Compound; Symmetry; System; Method; Remark; Result
monoclinic HfO2; P21/c, #14; Co in an interstitial position, total spin moment of 1 μB in the +2 charge state and 2 μB in the +1 charge state; r2SCAN meta-GGA; "a lower electronic state was found; such values missed their lab check"; emission width at 0 K (electron capture at charge +2) 0.57 eV
beta-Si3N4; -; substitutional vanadium on the Si site, total spin moment of 2 μB in the -1 charge state and 3 μB in the -2 charge state; HISS; such values missed their lab check; emission width at 0 K (hole capture at charge -2) 0.61 eV